First-principles data

[HSE] α-quartz SiO2 (P3221), Cd on Si's site, charge -1, spin 1/2, about C1 symmetry: total cadmium spin population = 0.00 electrons, total oxygen spin population = 1.00 electrons, total silicon spin population = 0.00 electrons